r2SCAN+U+rVV10 and HSE06 gives CrXeF6 (space group P21/c) a strongest infrared line of 508 cm-1, a strongest infrared line's intensity of 515 km/mol, a total infrared intensity of 2388 km/mol and a highest polar longitudinal frequency of 781 cm-1.
r2SCAN+U and HSE06 gives TiNbF₆ (space group I4/mmm) a strongest infrared line of 503 cm-1, a strongest infrared line's intensity of 2275 km/mol, a total infrared intensity of 4328 km/mol and a highest polar longitudinal frequency of 678 cm-1.